Computed values

We ran r2SCAN on a Ga atom (with a share of the trapped electrons; neighbours O at 1.91, 1.93 and 2.07 Å; nearest metal Ga at 2.58 Å; 1.48 Å from the defect) at an O vacancy (charge 0; the missing O was bonded to 3 Ga; nearest metals Ga at 1.5 Å, Ga at 1.7 Å, Ga at 2.2 Å, Ga at 3.3 Å and Ga at 3.5 Å) in non-crystalline Ga$_{2}$O$_{3}$ (remark: not checked against measurements; a learned potential made the glass; with the core hole its sign may differ) and found that its initial-state Ga 1s binding-energy shift (relative to its element's mean in the defect-free film) is 0.42 eV and its initial-state Ga 1s binding-energy shift (relative to the same atom without the defect) is 0.06 eV. We ran HSE06 on r2SCAN geometries on an O atom (bonded to 1 Ga and 3 Zn at 1.89 to 2.06 Å) in a-GaZnO (Ga:Zn = 1:2) (quenched, defect-free, sample ID 1) (remark: such values missed their lab check; a learned potential made the glass) and found that its quadrupole coupling C_Q of ¹⁷O is -2.47 MHz. We ran HSE06-D3(BJ)//r2SCAN+rVV10 on the reaction Hf(NMe2)4 → Hf(NMe2)3* + NMe2* (with further changes of bonds; Hf(NMe2)4 = tetrakis(dimethylamido)hafnium) on hydroxylated (0001) face of hexagonal wurtzite ZnO with OH in bridging positions at 5.6 groups per nm² (A = 1.08 nm² per cell) (remark: r2SCAN+rVV10 missed its lab check on barriers; crowded by its periodic images; the polar slab has an unscreened field; the saddle may be that of another motion) and found that its transition-state energy (relative to the separated reactants) is -3.07 eV. When the aqueous reaction between the OH⁻ anion and Si(OH)$_{2}$F-H that breaks the Si–H bond (extra explicit waters: 3, etchant: 1 M, mechanism: associative) is calculated with ωB97M-V/C-PCM//B3LYP-D4 (remark: this method missed its lab check; the change with temperature is unreliable), the log10 of the Eyring rate per bond in s⁻¹ (80 °C, 1 mol/L of etchant) is 6.0. When the Ir(CH2CHCHCH2)Cp/H$_{2}$O$_{2}$ thermal ALD process for Ir on Ir(111) (doses: 10 Pa for 2 s then 100 Pa for 10 s, with 5 s purges) is calculated with a mean-field microkinetic model on rev-vdW-DF2 (worse than guessing on published processes) (remark: this model missed its lab check; the model has no sink for the precursor's carbon, so any that stays limits growth; self-limited growth), the net Ir growth per cycle (300 °C) is 2.0 atoms/nm². We ran PBE0-D3(BJ)//ωB97X-D3(BJ) on gaseous CoCp(CO) (name: carbonyl(cyclopentadienyl)cobalt) (remark: not checked against measurements; the double hybrid and the other functionals disagree) and found that its vertical electron affinity is 0.36 eV. When an O atom (bonded to Ru, and to 2 Ti of the surface) of intact adsorbed RuO4 on (111) surface of TiN with a full oxygen overlayer where the next nitrogen layer would lie and hydrogen on every third oxygen atom (at a coverage of 1.08/nm²) is calculated with r2SCAN ΔSCF on r2SCAN+rVV10 geometries (remark: its lab check passed, but had no case like this; an idealized termination; partly dissociated, with a bond stretched by over 18%; a bond of the surface opens), the core-level O 1s binding energy (from the Fermi level, calibrated to one measured line) is 530.22 eV. When the Ag-C pair (Ag on Cu's site and interstitial C) in Cu in Fm-3m (108-site supercell, 4.04 Å apart, sharing 1 host neighbour, C beside 6 Cu) is calculated with r2SCAN, the shortest C-Cu distance is 1.90 Å. We ran HSE06 (partly with r2SCAN force constants) + T-matrix and Boltzmann transport on Cr on C's site in 3C-SiC in F-43m (charge +1, 3 unpaired electrons, Cr relaxed off the site, like an interstitial beside a vacancy, no free-carrier scattering, 1e20 defects/cm³) (remark: the same calculation in r2SCAN missed its lab check on dopants that give free carriers; leaves out scattering by the defect's spin or reorientation; may not be converged in the phonon mesh) and found that its lattice thermal conductivity at 300 K (with only the defect's mass change) is 299 W/(m K). We ran LDA on parallel-aligned 2L InSe under interlayer sliding from AbbA-BccB to AbbA-CaaC stacking (out-of-plane pressure of 1 GPa, stacking labeled bottom to top, anions in uppercase) (remark: not checked against measurements) and found that its lattice constant (fixed at the lone layer's) is 3.951 Å, its change in the electrostatic potential step (vacuum above minus below) is 37.1 mV, its switchable 2D polarization (half the magnitude of the change in the vertical dipole per area) is 0.164 pC/m, its sliding barrier is 33.91 meV per unit cell, its sliding barrier per area is 2.508 meV/Å² and its peak interlayer shear stress is 554 MPa. We ran ωB97M-V/C-PCM//B3LYP-D4 on the aqueous cleavage of the Si-O bond of Si(OH)2F-OSi(OH)3 (a cluster model of SiO2) by HF2⁻ with NH4⁺ (3 further explicit waters, etchant at 1 mol/L, its parts already together, associative path) (remark: this method missed its lab check) and found that its Gibbs energy barrier at 25 °C (largest rise from the reactants or any minimum reached first) is 41.9 kJ/mol and its log10 of the Eyring rate per bond in s⁻¹ (25 °C, 1 mol/L of preassociated etchant) is 5.4. When CoF$_{2}$(NH$_{2}$) → CoF(NH$_{2}$) + F (gas phase) is calculated with r2SCAN-D4//ωB97X-D3(BJ) (remark: not checked against measurements; an electronic state is unsure), the bond dissociation energy at 0 K is 3.88 eV. When an O vacancy near the interface of amorphous ZrO2 on amorphous Al2O3 (0.9 Å into the amorphous Al2O3 from interface 1, at a site bonded to 2 Al + 1 Zr) is calculated with HSE06 (remark: one site in one model; a metastable level; includes a wider rearrangement of the stack; not converged with the cell's size; a lower structure may be missing; this method missed its lab check), the transition level above valence band of amorphous ZrO2 (+2/+1) is 4.55 eV, the transition level below conduction band of amorphous ZrO2 (+2/+1) is 0.51 eV, the transition level above valence band of amorphous Al2O3 (+2/+1) is 4.57 eV and the transition level below conduction band of amorphous Al2O3 (+2/+1) is 0.87 eV. We ran PBE0-D3(BJ)//ωB97X-D3(BJ) on the vapor-phase conversion of Al(CH$_{3}$)$_{2}$Cl and CH$_{3}$ into Al(CH$_{2}$)(CH$_{3}$)Cl and CH$_{4}$ by an abstraction mechanism and found that its reaction enthalpy at 298 K is -24.0 kJ/mol. When the gas-phase reaction Ge(OiPr)4 + H2O → Ge(OH)(OiPr)3 + iPrOH is calculated with r2SCAN-D4//PBE0-D3(BJ) (remark: not checked against measurements), the reaction enthalpy at 298 K is 6.0 kJ/mol. We ran r2SCAN on nitrogen vacancy near the interface of (0001)-oriented GaN with Al$_{2}$O$_{3}$ (GaN side of interface 2, the N-face (000$\bar{1}$) of GaN facing Al$_{2}$O$_{3}$, 6.1 Å in, 4 Ga neighbours) (remark: one site in one model; shallow levels aren't counted) and found that its stable charge with the Fermi level at the VBM of GaN is 3 e and its stable charge with the Fermi level at the CBM of GaN is 1 e. We ran binary-encounter-Bethe (BEB) theory on Hartree-Fock orbitals with an ωB97M-V threshold on gaseous V(NH2) (name: amidovanadium) (remark: not checked against measurements; Hartree-Fock's electronic state may differ from DFT's) and found that its total electron-impact ionization cross section at 8 eV is 0.470 Å², its total electron-impact ionization cross section at 10 eV is 1.05 Å², its total electron-impact ionization cross section at 12 eV is 1.75 Å², its total electron-impact ionization cross section at 15 eV is 2.76 Å², its total electron-impact ionization cross section at 20 eV is 4.19 Å² and its total electron-impact ionization cross section at 30 eV is 5.84 Å². We ran r2SCAN on an In atom (bonded to 6 O; 3.96 Å from the defect) at an O vacancy (charge 0; the missing O was bonded to 3 In and 1 Zn; nearest metals In at 1.9 Å, In at 2.0 Å, In at 2.4 Å, Zn at 2.7 Å and Ga at 3.6 Å) in amorphous oxide with a metal composition of In:Ga:Zn = 4:1:1 (remark: not checked against measurements; a learned potential made the glass; it may ionize in a larger cell; with the core hole its sign may differ) and found that its initial-state In 1s binding-energy shift (relative to its element's mean in the defect-free film) is -0.13 eV and its initial-state In 1s binding-energy shift (relative to the same atom without the defect) is -0.01 eV. We ran PBEsol ΔSCF on r2SCAN+rVV10 geometries on an S atom (bonded to H and C, and to Ru of the surface; donating an H bond to O) of intact adsorbed BuSH on Ru(0001), with a quarter layer of O in hcp hollows (2×2) (coverage 0.99 per nm²) (remark: not checked against measurements) and found that its core-level S 2p3/2 binding-energy shift (relative to S bonded to H and C in gaseous BuSH, after adding the adsorbate-free surface's work function) is -0.47 eV. When a Re substitutional on Si in β-Si$_{3}$N$_{4}$ (M$_{tot}$ = 1 μ_B at q = +2, M$_{tot}$ = 2 μ_B at q = +1) is calculated with r2SCAN (remark: such values missed their lab check), the emission width at 0 K (electron capture at charge +2) is 0.49 eV. We ran r2SCAN+rVV10 on orthorhombic ZrO$_{2}$ (space group Pbca, antipolar) (+1% biaxial strain relative to the polar phase's (001) plane, lowest-energy orientation for this phase) (remark: not checked against measurements) and found that its energy relative to the polar Pca21 film is -15.9 meV per formula unit. We ran HSE06 on an O vacancy close to the o-Hf$_{0.5}$Zr$_{0.5}$O$_{2}$(100)/a-SiO$_{2}$ heterointerface (1.8 Å into the amorphous SiO2 from interface 1, total charge 0, reaction: Si-Si + H2 → Si-H + H-Si) (remark: one path at one site in one model; may include a change elsewhere in the stack; not checked against measurements) and found that its forward barrier is 2.36 eV. We ran scalar-relativistic MP2 on a neutral Sr atom interacting with a neutral Hf atom in vacuum (head-on approach along the lowest potential curve found, at the stated c.m. energy) (remark: not checked against measurements) and found that its distance of closest approach (at 300 eV) is 0.933 Å, its distance of closest approach (at 1000 eV) is 0.689 Å and its distance of closest approach (at 3000 eV) is 0.510 Å. We ran PBEsol on rescaled r2SCAN geometries on a free-standing (111) slab, 5.07 nm thick, of Al in Fm$\bar{3}$m, #225 (22-layer slab) (remark: not checked against measurements) and found that its excess energy over the bulk crystal (0 K) is 0.038 eV/atom and its excess energy per nominal surface area (0 K) is 0.96 J/m². When tetragonal P42/nmc Hf$_{0.5}$Zr$_{0.5}$O$_{2}$ with Yb substituting 12.5% of the cation sites and charge-compensating vacancies on 3.12% of the O sites (unstressed, disorder represented by a single Hf$_{14}$Zr$_{14}$Yb$_{4}$O$_{62}$ quasirandom cell) is calculated with HSE06 (remark: not checked against measurements; the tetragonal cell is distorted, and is tetragonal only on average), the shortest edge of the pseudocubic cell is 5.105 Å, the middle edge of the pseudocubic cell is 5.108 Å and the longest edge of the pseudocubic cell is 5.139 Å. When an O atom (of a hydroxyl; neighbours Zn at 2.12 Å (which has 3 O), In at 2.18 Å (5 O), In at 2.32 Å (5 O); H at 0.967 Å; 0.97 Å from the defect) at interstitial H (charge -1; as a hydroxyl; nearest metals In at 2.5 Å, Zn at 2.6 Å, In at 2.8 Å, Zn at 2.8 Å and Zn at 2.8 Å) in amorphous InGaZnO$_{4}$ with a low mass density of 4.75 g cm⁻³ is calculated with LAK on r2SCAN geometries (remark: such values missed their lab check; a learned potential made the glass; metals trap two of the electrons, and in HSE06 such forms are almost never as stable as charge +1; includes a lasting rearrangement of the glass), the quadrupole coupling C_Q of ¹⁷O is -6.80 MHz and the field-gradient asymmetry η is 0.14. When a metal with a share of the trapped electrons at interstitial H (charge -1; with two electrons trapped on metals) in amorphous In-Ga-Zn oxide (In:Ga:Zn = 2:2:1) is calculated with LAK on r2SCAN geometries (remark: such values missed their lab check; a learned potential made the glass; some sites may ionize in a larger cell; some sites aren't minima in HSE06; some sites include a lasting rearrangement of the glass; most sites are probably less stable than at charge +1), the size of the quadrupole coupling C_Q of ⁷¹Ga (highest of 10 sites where that is Ga) is 35.3 MHz and the scatter (1σ) of the size of the quadrupole coupling C_Q of ⁷¹Ga (over 10 sites where that is Ga) is 6.2 MHz. We ran rev-vdW-DF2 on the Al(iPrAMD)Cl$_{2}$ adsorbate on (110)-oriented NiAl with a mixed Al–Ni outermost layer (iPr-amd: N,N'-diisopropylacetamidinate) and found that its zero-point energy change on adsorption is 0.03 eV, its net Bader charge on the adsorbate is -0.37 e, its work function change on adsorption (one adsorbate per 1.64 nm²) is -0.72 eV and its highest harmonic wavenumber of the adsorbate is 3110 cm-1. We ran scalar-relativistic ωB97M-V on a neutral Re atom interacting with a neutral Bi atom in vacuum (lowest electronic state found, unrestricted calculation) (remark: unlike r2SCAN's) and found that its net number of unpaired spins (0.45 Å apart) is 2, its net number of unpaired spins (0.5 Å apart) is 0.00 and its net number of unpaired spins (1.8 Å apart) is 2. When the reaction cyclo[CH(SiI2)CHCHCHCH]* → (Cp)* + SiI2* on Ni-terminated δ-Ni2Si(100) (axes b < a < c) is calculated with r2SCAN+rVV10//rev-vdW-DF2 (remark: the same calculation in rev-vdW-DF2 missed its lab check), the activation barrier from the adsorbed reactant is 1.68 eV. We ran r2SCAN on HSE06 geometries on a C substitutional on Al in wurtzite AlN in P6$_{3}$mc, #186 (charge -2, spin 1/2, about Cs symmetry, nucleus: N with 1 C at 1.53 Å and 3 Al at 1.88 to 1.95 Å, 1.53 Å from the atom with the most spin, mean of 2 alike) (remark: this charge is never the stable one; in a test radical the isotropic part was over 25% off the all-electron value) and found that its isotropic ¹⁴N hyperfine coupling a is 6.09 MHz and its axial ¹⁴N hyperfine coupling b (A∥ = a + 2b) is 3.15 MHz. When the Si–O bond-breaking reaction of water with Si(OSiH$_{3}$)$_{2}$F-OSiH$_{3}$ (a cluster mimicking SiO$_{2}$) promoted by H$_{2}$PO$_{4}$⁻(aq) (extra explicit waters: 3, etchant: 1 M, mechanism: associative) is calculated with LC-ωPBE-D3(BJ)/SMD//B3LYP-D4 (remark: this method missed its lab check), the Gibbs energy barrier at 25 °C (largest rise from the reactants or any minimum reached first) is 53.8 kJ/mol and the log10 of the Eyring rate per bond in s⁻¹ (25 °C, 1 mol/L of etchant) is 3.4.